First-principles data

[MS-PBEl] Sn5CdSe6 (C2/m, #12), neutral Se_Sn center (site 3 of 3), 36-atom cell, μ_i = μ_i(pure element) (remark: doubtful: it includes the strain energy of another functional's geometry): formation energy E_f = 1.05 eV
[BEEF-vdW] Sc5ZrSb6 (C2/m), neutral Sc vacancy (site 3 of 3), 48-atom cell, from the pure elements (remark: doubtful: it includes the strain energy of another functional's geometry): formation energy E_f = 2.54 eV
[r²SCAN] Pd4MgSb (C2/m, #12), neutral V_Pd center (next to 3 Mg, 7 Pd and 2 Sb), 36-atom cell, μ_i = μ_i(pure element) (remark: doubtful: it includes the strain energy of another functional's geometry): formation energy E_f = 0.65 eV
[HSE06] WNb6C2N5 (P1, #1), neutral C_N center (site 2 of 5), 28-atom cell, μ_i = μ_i(pure element) (remark: doubtful: it includes the strain energy of another functional's geometry): formation energy E_f = 1.82 eV
[PBEsol] TaZrC2 (R-3m, #166), neutral B_i center, 32-atom cell, μ_i = μ_i(pure element): formation energy E_f = 2.81 eV
[SevenNet-0 (machine-learned potential)] Ta2TiC2Si (I4mm), neutral Si vacancy, 30-atom cell, from the pure elements (remark: doubtful: it relaxed to a cell whose proportions differ from the given one's by over 8%): formation energy E_f = 1.74 eV
[r2SCAN+SOC] CuRh4Sr2Sb3 (P-4m2, #115), neutral V_Rh center (site 3 of 3), 30-atom cell, μ_i = μ_i(pure element) (remark: doubtful: it includes the strain energy of another functional's geometry): formation energy E_f = 0.57 eV
[r²SCAN] GaY3N (Pm-3m, #221), neutral V_Y center, 40-atom cell, μ_i = μ_i(pure element): formation energy E_f = 1.60 eV
[HSE06] RbKSn2Bi2 (P3m1), neutral Sn vacancy (site 1 of 2), 24-atom cell, from the pure elements (remark: doubtful: it includes the strain energy of another functional's geometry): formation energy E_f = 1.49 eV
[MACE-MPA-0 (machine-learned potential)] Zn3Cd2MgSe6 (Cm, #8), neutral V_Zn center (site 3 of 3), 36-atom cell, μ_i = μ_i(pure element): formation energy E_f = 2.30 eV
[r2SCAN+D3(BJ)] PtSn4S10 (P-3m1, #164), neutral Pt_Sn center (site 2 of 2), 45-atom cell, μ_i = μ_i(pure element): formation energy E_f = -0.04 eV
[PBEsol] Ga2In2S3Se3 (R3, #146), neutral V_S center, 40-atom cell, μ_i = μ_i(pure element): formation energy E_f = 2.29 eV